Computed values

formula & space group & case & functional & remark & calculated electronic band gap [eV] \\
\hline
LaNiO4 & P-1 & - & r²SCAN & doubtful: this method may have relaxed the cell to another structure than the given one & 0.24 \\
CdO2 & Pa-3 & on the lattice of ZnO2 & HSE & - & 3.84 \\
Ca₂HgNAs & P4/mmm, tetragonal & - & TM & - & 0.00 \\
BaPdLi2 & R-3m & on the lattice of BaPdAg2 & r2SCAN+SOC & - & 0.00 \\
W₅NbAl₂ & P4̄m2, tetragonal & - & GGA-PBEsol & - & 0.00 \\
YMn₂Ga₂C & P4/mmm, tetragonal & uniaxial strain ε = -1% along [100] & HISS & - & 0.00 \\
KClF & I4/mmm, tetragonal & - & HSE & - & 4.66 \\
SbPO₄ & Cmcm, orthorhombic & - & r²SCAN & - & 4.24 \\
CdHg₃SeTe₃ & Amm2, orthorhombic & - & r2SCAN+SOC & - & 0.00 \\
Au₂S & Pn3̄m, cubic & at p = 4 GPa & HSE & - & 2.75 \\
Cu₂CdSiSSe₃ & Cm, monoclinic & - & r²SCAN & - & 0.92 \\
Cu₂InGa & P4/mmm, tetragonal & - & HSE12s & - & 0.00 \\